DFT results

## GaB3N3P in Pmm2, at 4 GPa
GLLB-SC results
remark: doubtful
electron effective mass m*: 0.59 m₀

## trigonal cobalt platinum nickel silicide CoPt2Ni2Si4 in P3m1, uniaxial [0001] strain of -0.5%
DFT-LDA results
density of states within about 0.2 eV of the Fermi energy: 0.481 states/eV per atom
strain energy Es: 0.207 meV atom⁻¹
uniaxial tensile stress (negative in compression): -1.050 GPa

## cubic GeSi7 in P-43m
GFN1-xTB (tight binding) results
remark: without LO-TO splitting
top zone-centre optical mode: 439 cm^-1

## tetragonal lead titanium tin oxide Pb2TiSnO6 in P4/mmm
r²SCANh results
computed Eg: 2.9 eV

## GeS2, sheet, -0.8% biaxial strain in its plane
GGA-PBEsol results
electron affinity: 4.0 eV

## Ir2Al9 in P21/c, -3.6% uniaxial strain along [001], other dimensions held
GGA-PBE results
computed Eg: 0.0 eV

## sinoite (disilicon dinitride oxide), uniaxial [100] strain of -2%
GGA-PBE results
lowest zone-center optical phonon frequency (negative if imaginary): 169.8 cm^-1

## tetragonal copper tin zinc oxide CuSn2ZnO4 in P4mm
DFT-LDA results
density of states within about 0.2 eV of the Fermi energy: 0.268 states/eV per atom

## monoclinic Sn6C5Ge in Cm
PET-OMat-S (machine-learned potential) results
lowest zone-center optical phonon frequency (negative if imaginary): 61.95 cm^-1

## rhombohedral intermetallic RuFe3Sn4 in R3
DFT-LDA results
electronic DOS g(EF): 0.869 states/eV per atom
spin polarisation of the electronic states near the Fermi level: -78.90 %
largest on-site spin moment: 1.421 μB

## trigonal gallium aluminum hydride GaAl2H9 in P-3m1
SCAN results
remark: doubtful
density of states within about 0.4 eV of the Fermi energy: 0.025 states/eV per atom

## MgGaAlO4 in Imma
PET-OMAD-S (machine-learned potential) results
cell volume per atom: 10 A^3/atom

## PbZnS2 in P3m1
r²SCAN+rVV10 results
electron effective mass m*: 0.44 m₀

## tetragonal InBP2 in P-4m2, +2% biaxial strain parallel to (001)
SevenNet-0 (machine-learned potential) results
lowest zone-center optical phonon frequency (negative if imaginary): 137.1 cm^-1

## orthorhombic yttrium indium nitride Y3InN4 in Cmmm
CHGNet 0.3.0 (machine-learned potential) results
cell volume per atom: 14 A^3/atom

## trigonal CuGeSb2S5 in P3m1, +1% biaxial (0001) strain at constant perpendicular cell length
rev-vdW-DF2 results
density of states within about 0.2 eV of the Fermi energy: 0.476 states/eV per atom
strain energy Es: 1.588 meV atom⁻¹
direction-averaged in-plane stress σip (positive for tension): 1.282 GPa

## rhombohedral cadmium zinc hafnium oxide CdZnHf2O6 in R3
r²SCAN results
cell volume per atom: 12 A^3/atom

## monoclinic intermetallic W4Mo3 in C2/m
MACE-MPA-0 (machine-learned potential) results
formation energy: 0.0 eV per atom

## CsAlF4 in I-4m2
DFT-LDA results
computed Eg: 6.8 eV

## Ni2GaSb in Pmn21, -1.2% uniaxial strain along [001]
MACE-MPA-0 (machine-learned potential) results
strain energy Es: 0.225 meV atom⁻¹
uniaxial tensile stress (negative in compression): -0.367 GPa

## Mg2Pb in Fm-3m, +1.5% uniaxial strain along [001]
GGA-PBEsol results
lowest zone-center optical phonon frequency (negative if imaginary): 170.7 cm^-1

## hexagonal bismuth niobium selenide BiNbSe4 in P-6m2, -3.6% biaxial strain parallel to (0001)
PBE+D3(BJ) results
a-axis lattice constant: 3.437 Å
c-axis lattice parameter: 13.41 Å
crystallographic density Dx: 7.476 g/cm3
avg. NN distance rNN: 2.748 Å
shortest Se nearest-neighbour distance: 2.598 Å
maximum distance from Se to its first-shell neighbors: 2.898 Å

## cubic perovskite lead metastannate
AM05 results
remark: doubtful
mh* (harmonic average over directions): 1.414 m₀

## hexagonal zirconium(III) nitride (ZrN) in P6_3/mmc, +3% biaxial strain parallel to (0001)
DFT-LDA results
density of states within about 0.2 eV of the Fermi energy: 0.238 states/eV per atom
strain energy Es: 39.18 meV atom⁻¹
direction-averaged in-plane stress σip (positive for tension): 17.45 GPa